First-principles data

Task: estimate the r2SCAN meta-GGA result for Cu on In's site in bixbyite In2O3 (Ia-3) (S6-symmetric In site, neutral, 2 unpaired electrons).
Answer: Cu off-centering distance d_off 0.00 Å

Task: estimate the r2SCAN meta-GGA result for Cu on C's site in 4H-SiC (P63mc) (4H polytype, quasi-cubic (k) C site, neutral, 3 unpaired electrons).
Answer: Cu off-centering distance d_off 0.02 Å

Q: What does r2SCAN meta-GGA give for Ge-site Cu in zincblende GeSi (ordered host, defect in charge state -1) (remark: rough, as its electronic state depends on the k-points)?
A: The Cu off-centering distance d_off is 0.05 Å.